Calculated properties

rhombohedral HgLi₄N₂ (R-3m, #166) by r2SCAN50 → computed smallest direct gap 4.770 eV
orthorhombic Hf₂O₆PbSr (Imm2, #44), +1% [001] uniaxial strain by HSE06 → computed smallest direct gap 4.810 eV